DFT results

- MoN6W5 in P-62m, #189: optB88-vdW DOS near EF (about ±0.4 eV) 0.549 states/eV per atom
- AgCuTiZr in P4mm, #99: BEEF-vdW DOS near EF (about ±0.4 eV) 0.663 states/eV per atom, mixing energy relative to Ti2AgCu and Zr2AgCu in the P4mm structure 11.87 meV/atom
- Au2Cu in C2/m, #12: r²SCAN+rVV10 DOS near EF (about ±0.4 eV) 0.281 states/eV per atom
- Hf3Au6Zn2Ga in Immm: r²SCAN+rVV10 DOS near EF (about ±0.4 eV) 0.310 states/eV per atom
- Nb3S8W in R-3m, #166: BEEF-vdW DOS near EF (about ±0.4 eV) 0.524 states/eV per atom, polycrystalline shear modulus in the Voigt-Reuss-Hill approximation 18.00 GPa, Hill-averaged Young's modulus 44.95 GPa, elastic tensor component C11 135.1 GPa, elastic tensor component C12 23.58 GPa, elastic tensor component C13 4.23 GPa
- Mo3Se2Te6Zr in P3m1, #156: r²SCAN+rVV10 DOS near EF (about ±0.4 eV) 0.240 states/eV per atom
- CsCl-type CoHf: DFT (PBEsol) DOS near EF (about ±0.4 eV) 0.952 states/eV per atom, DOS spin polarization near EF -5.36 %, maximum zone-centre phonon frequency ω_max of the modelled cell 176.2 cm⁻¹, largest atomic spin magnetic moment 0.641 μB
- O12Sc6Ta in R-3, #148: HSE03 (remark: doubtful: the average over energy may be far from the value at the Fermi level itself, and can even change the other way) DOS near EF (about ±0.4 eV) 0.494 states/eV per atom
- B2 RuV in Pm-3m, #221: PBEsol+SOC DOS near EF (about ±0.4 eV) 1.664 states/eV per atom
- Sr10MgCd in I4/mmm, on the lattice of Ca10MgCd: HSE06 hybrid DFT DOS near EF (about ±0.4 eV) 0.818 states/eV per atom
- Ni6P4Sc in P-6m2, #187: HSE06 hybrid DFT DOS near EF (about ±0.4 eV) 0.301 states/eV per atom
- LaSb4Sc4Y3 in I4mm, #107: r2SCAN meta-GGA DOS near EF (about ±0.4 eV) 0.825 states/eV per atom, maximum zone-centre phonon frequency ω_max of the modelled cell 251.4 cm⁻¹, mixing energy relative to YScSb and LaScSb in the P4/nmm structure 15.05 meV/atom
- MgHfNiPd in Cmm2: r2SCAN meta-GGA DOS near EF (about ±0.4 eV) 0.550 states/eV per atom, maximum zone-centre phonon frequency ω_max of the modelled cell 281.8 cm⁻¹, mixing energy relative to MgHfPd2 and MgHfNi2 in the P4/mmm structure 11.43 meV/atom
- BaCa6KLa3Sr in I4mm, #107: optB86b-vdW DOS near EF (about ±0.4 eV) 1.525 states/eV per atom
- IrO4Ru in Cmmm, #65, superlattice, 1/1 stacking: SCAN+rVV10 DOS near EF (about ±0.4 eV) 0.437 states/eV per atom
- Hf2S2Se2Te2Zr in C2/m, #12: r²SCAN+D3(BJ) DOS near EF (about ±0.4 eV) 0.141 states/eV per atom, maximum zone-centre phonon frequency ω_max of the modelled cell 316.2 cm⁻¹, mixing energy relative to Hf3S2Se2Te2 and Zr3S2Se2Te2 in the C2/m structure -7.426 meV/atom